Calculated properties

Formula & Symmetry & Case & measured & Functional & Remark & E_surf [J/m²] \\
\hline
TiSi & No. 65 & (100)-oriented surface, film 7.2 angstroms in thickness & - & GGA-PBE & - & 1.60 \\
CsKSnCl6 & F-43m & (110) surface, 3.7 Å film & - & PBE+D3(BJ) & doubtful: it includes the strain energy of another functional's geometry & 0.19 \\
SrPd2As2 & No. 139 & (100)-oriented surface, film 6.5 angstroms in thickness & - & optB88-vdW & - & 0.93 \\
TaP & P-6m2 & (11-20) surface, 6.6 Å film & - & PET-OMAD-S (machine-learned potential) & - & 2.57 \\
Nb3AsP2 & Imm2 & (010) surface, 10.1 Å film & - & PET-OMat-S (machine-learned potential) & - & 2.32 \\
rock-salt BaSe & No. 225 & (001)-oriented surface, film 6.7 angstroms in thickness & - & r²SCAN & - & 0.33 \\
cuprite-type Ag2O & No. 224 & (111)-oriented surface, film 5.4 angstroms in thickness & - & r²SCAN & - & 0.67 \\
HfNiSi2 & No. 31 & (100)-oriented surface, film 5.7 angstroms in thickness & - & GGA-PBE & doubtful: it includes the strain energy of another functional's geometry & 1.37 \\
α-cristobalite SiO2 & - & (001)-oriented surface, film 8.8 angstroms in thickness & SiO2 (amorphous): mean surface energy = 0.259 J/m² (296 K, surface in air, HF solution calorimetry) & GGA-PBE & doubtful: it includes the strain energy of another functional's geometry & 1.90 \\
TaSiC2 & P63mc & (10-10) surface, 13.9 Å film & - & GGA-PBEsol & - & 1.71 \\
fluorite-type CoSi2 & - & (111)-oriented surface, film 15.4 angstroms in thickness & - & GGA-PBE & doubtful: it includes the strain energy of another functional's geometry & 1.49 \\
Ni3Sn & Pmmn & (100) surface, 8.4 Å film & - & LDA & doubtful: it includes the strain energy of another functional's geometry & 2.05 \\